DFT results

Task: estimate the PBEsol result for Si: silicon with 1 C, 1 F and 1 H added, and 3 Si removed, in charge state −1, structure db6ea8.
Answer: total energy change from the initial state -2.40 eV